Crystal & Case & Method & Remark & Segregation energy from a substitutional site in bulk Mo (negative if bound) (most stable site) [eV] \\
\hline
V at the Σ3 (112)[1-10] symmetric tilt grain boundary in bcc Mo & one solute atom per 0.73 nm² & r2SCAN & this method missed its lab check & 0.11 \\